DFT results

According to DFT-r2SCAN, an O vacancy close to the interface of polar 4H-SiC surfaces with nitrided SiO2 (2.1 Å into the amorphous SiO2 from interface 1, the Si face, (0001), of 4H-SiC against nitrided SiO2, total charge 0, reaction: Si-Si + HF → Si-F + H-Si) (remark: one path at one site in one model; an end point may not be fully relaxed; not checked against measurements) has an energy barrier from the initial state to the transition state of 0.82 eV, a reverse reaction barrier of 3.31 eV and an energy change of the reaction (products minus reactants) of -2.49 eV.